Computed values

HSE06 predicts that TaRh2 (P63/mmc) has a near-Fermi-level density of states (DOS, window half-width ≈ 0.4 eV) of 0.605 states/eV per atom. AM05 predicts that a (100)-oriented surface of CuPdHf (I4mm) (slab thickness = 8.4 Å) has a near-Fermi-level density of states (DOS, window half-width ≈ 0.2 eV) of 0.730 states/eV per atom. MACE-MPA-0 (machine-learned potential) gives the point defect V(Bi)× in BiSr2F2 (I4/mmm) (relative to the pure elements, supercell of 25 atoms) a defect formation energy of 0.73 eV. rev-vdW-DF2 predicts that a (11-20)-oriented surface of PdRh (P3m1) (slab thickness = 9.5 Å) has an E_vac − E_F of 5.11 eV. TM predicts that WGe2 (Fmmm) has a near-Fermi-level density of states (DOS, window half-width ≈ 0.4 eV) of 0.256 states/eV per atom. BLYP gives a (101)-oriented surface of Al2Co3Mo (P4/mmm) (slab thickness = 5.2 Å) an E_vac − E_F of 3.48 eV. r2SCAN+rVV10 predicts that GaCoZr2 (P2_1/m) has a ΔH_f of -0.45 eV atom⁻¹. HSE06 predicts that the point defect V(Sb)× in CuCs5Sb2 (R-3m) (32-site supercell) (remark: doubtful) has a calculated ε(lowest unoccupied) − ε(highest occupied) of 0.185 eV. HSE06 gives the point defect Ga(In) in InAg2Se2S (Cc) (1 of 6 replaced) a substitution energy E_sub of -0.20 eV. MS-B86bl predicts that a neutral Zr vacancy in Sc2ZrAl6 (P6/mmm) (54-atom cell) has a near-Fermi-level density of states (DOS, window half-width ≈ 0.4 eV) of 0.374 states/eV per atom. HSE06 gives the point defect V(N)× (site 1 of 3) in Ga6N5P (R3) (24-site supercell) a calculated largest spacing between adjacent energy levels near the Fermi level of 0.974 eV, a calculated ε(lowest unoccupied) − ε(highest occupied) of 0.467 eV, a total spin magnetic moment of the cell of 1 Bohr magnetons and a maximum local spin moment of 0.092 Bohr magnetons. PET-OMat-S (machine-learned potential) gives a (11-20)-oriented surface of TaTiC (P3m1) (slab thickness = 7.6 Å) a surface energy per unit area of 2.84 J/m2. r²SCAN predicts that the point defect Pt(Ni) in NiY2Ge3 (P6/mmm) (1 of 4 replaced) has a cell parameter a of 8.208 Å, a unit-cell edge length c of 4.086 Å, a ⟨d_NN⟩ (dopant site, 3-fold coordination) of 2.395 Å and a ΔV/V (per-atom volumes) of 1.433 %. r²SCAN predicts that a (100)-oriented surface of Co2CuSrF8 (Cmmm) (slab thickness = 10.2 Å) has a mean nearest-neighbour (NN) spacing of 2.013 Å, a separation of the film's two opposite outermost atomic planes of 9.395 Å and a minimum distance between any two atoms of 1.866 Å. r2SCAN+SOC predicts that the point defect Zr(Sc)× in ZrSc6S8 (Fm-3m) (relative to the pure elements, supercell of 30 atoms) (remark: doubtful: it includes the strain energy of another functional's geometry) has a defect formation energy of 1.03 eV. r²SCAN predicts that a (001)-oriented surface of ordered Sr0.8Ca0.2O (I4/m) (slab thickness = 5.1 Å) has a surface energy per unit area of 0.60 J/m2. r²SCAN predicts that a (001) surface slab of ZrMgN2 (film thickness ca. 11 Å, Miller–Bravais indices {11-20} in the hexagonal parent, Cu substitution at the outermost Mg positions) has a near-Fermi-level density of states (DOS, window half-width ≈ 0.2 eV) of 0.059 states/eV per atom. rev-vdW-DF2 predicts that the point defect Ti(Zr) in PdZrAs (P31m) (1 of 9 replaced) has a near-Fermi-level density of states (DOS, window half-width ≈ 0.4 eV) of 0.625 states/eV per atom. r2SCAN-L gives a (010)-oriented surface of Al2GaP2Sb (Cm) (slab thickness = 8.0 Å) (remark: doubtful: it includes the strain energy of another functional's geometry) a surface energy per unit area of 0.73 J/m2. HSE06 gives the (100) surface of ScAuAg (P4/nmm) (7.0 Å film) a calculated energy band gap of 0.00 eV. HISS gives Ga6Pd4Ca (P-6m2) a volume per atom of 17.0 A^3/atom. B3LYP gives the point defect K(i)× in monoclinic YKRb2F6 (40-site supercell) (remark: doubtful) a total spin magnetic moment of the cell of 0.000 Bohr magnetons and a maximum local spin moment of 0.000 Bohr magnetons. BEEF-vdW gives ordered Ba0.5Sr0.5LaCo2O5 (I4/mmm) (remark: doubtful: it includes the strain energy of another functional's geometry) a ΔH_mix relative to BaLaCo2O5 (P4/mmm) and SrLaCo2O5 (P4/mmm) of 3.718 meV/atom. SevenNet-0 (machine-learned potential) gives SrTeO4 (C2/c) a lowest Γ-point phonon frequency excluding acoustic modes (imaginary reported as negative) of 64.51 cm⁻¹.